DFT results

According to r2SCAN+rVV10, a top La atom (originally bonded to 8 Cl) carrying 2 Br (the surface has 2 Cl fewer) on LaCl3(10-10) (1.96 nm² supercell) has a Bader charge of the La atom of 2.11 e, a total Bader charge of the ligands of -1.33 e, an outward displacement of the La atom of 0.01 Å, a length of the La atom's shortest bond to the surface of 2.90 Å and a number of the La atom's remaining bonds to the surface of 6.